crystal & symmetry & system & theory & remark & result & expt. \\
\hline
Sr2Ni2GeO7 & P21 & - & PBE+U & - & lattice constant a 5.377 Å; lattice constant b 8.142 Å; lattice constant c 8.147 Å; β of the conventional cell 90.50 ° & - \\
Mg2WB6 & P6/mmm & - & PET-OMat-S (machine-learned potential) & - & elastic constant C44 84.84 GPa & - \\
rock-salt HgS & Fm-3m & started as rocksalt & rev-vdW-DF2 & - & density 9.122 g/cm³; mean distance to the nearest neighbour 2.767 Å; lattice constant a 5.533 Å; shortest distance from Hg to another atom 2.767 Å & HgS (phase not stated): density = 8.1 g/cm³ \\
BScN2 & P-4m2 & - & PW91 & - & hole mass (harmonic mean over directions) 1.313 m_e & - \\
PbGeCO & P3m1, #156 & - & DFT-PBE & doubtful: it includes the strain energy of another functional's geometry & formation energy 0.0 eV per atom & - \\
NbMoN$_{2}$ & P$\bar{3}$m1, #164 & - & PET-OMAD-S (machine-learned potential) & - & bulk modulus 329 GPa & - \\
CuZn$_{5}$O$_{6}$ & P31m, #157 & - & DFT-PBE & - & largest spin moment on one atom 0.562 μB & - \\
simple cubic Se & - & under 4.5 GPa & DFT-PBEsol & doubtful & enthalpy relative to the C2/m structure 0.320 meV/atom & - \\
Mn$_{3}$Co$_{2}$NiGe$_{6}$ & Cmmm, #65 & - & DFT (LDA) & - & theoretical band gap 0.0 eV & - \\
LaTiNO2 & Pmma & at 15 GPa & DFT (LDA) & - & hole mass (harmonic mean over directions) 0.363 m_e & - \\
Co & Fm-3m & no spin & DFT-PBE & - & density of states at the Fermi level 2.182 states/eV per atom; mean Fermi velocity 3.174 10⁵ m/s; energy relative to the ferromagnetic start 184.0 meV per Co atom & - \\
BaSrTi$_{2}$O$_{6}$ & Amm2, #38 & - & DFT-PBE & - & formation energy -3.1 eV per atom & - \\
LaY$_{4}$N$_{5}$ & R$\bar{3}$m, #166 & - & DFT (LDA) & - & volume 15 Å³ per atom & - \\
Ge$_{2}$Bi$_{2}$Te$_{5}$ & Cm, #8 & biaxial ε$_{∥}$ = -1%, (010) plane & DFT-PBEsol & - & lattice constant a 13.41 Å; lattice constant b 6.103 Å; lattice constant c 9.470 Å; density 7.215 g/cm³; mean distance to the nearest neighbour 2.872 Å; shortest distance from Te to its first shell of neighbours 2.747 Å & unstrained Ge2Bi2Te5 (trigonal, P-3m1): density = 7.244 g/cm³ (calculated from lattice parameters) \\
ScGaO$_{3}$ & C2/m, #12 & same cell size and shape as LuGaO$_{3}$ & DFT-PBEsol & - & mean distance to the nearest neighbour 1.934 Å; mean distance from the Sc site to its 6 nearest neighbours 2.179 Å & - \\
CoPd & P-6m2 & - & LAK & doubtful: it includes the strain energy of another functional's geometry & formation energy 0.1 eV per atom & - \\
Zr$_{2}$S$_{3}$Se & P3m1, #156 & - & PBE+D3(BJ) & - & volume 22 Å³ per atom & - \\
ScInN2 & P-3m1 & -1.2% uniaxial strain along [0001] & DFT-PBE & - & lowest optical phonon at the zone centre (negative if imaginary) 75.92 cm⁻¹ & - \\
Mg5S3SeTe & R3m & - & DFT-PBEsol & - & formation energy -1.2 eV per atom & - \\
LaRbO$_{2}$ & R$\bar{3}$m, #166 & under 10 GPa & DFT-PBEsol & - & lowest optical phonon at the zone centre (negative if imaginary) -95.21 cm⁻¹; mean electronic relative permittivity 3.841; long-wavelength refractive index (mean over directions) 1.960 & - \\
CaSn$_{2}$ZnSe$_{4}$ & P4mm, #99 & - & rev-vdW-DF2 & - & formation energy -0.7 eV per atom & - \\
AsS & P6$_{3}$/mmc, #194 & - & r2SCAN+D3(BJ) & - & density of states within about 0.2 eV of the Fermi level 0.434 states/eV per atom; mean Fermi velocity 9.415 10⁵ m/s; energy relative to the P21/c structure 516.3 meV/atom & - \\
CdMnSeTe & R3m, #160 & -1% [0001] uniaxial strain & SCAN & not the ground state & magnetic moment 1.2 μB per atom & - \\
LuTaO$_{4}$ & P2$_{1}$, #4 & - & SevenNet-0+D3(BJ) (machine-learned potential) & - & bulk modulus 178 GPa & - \\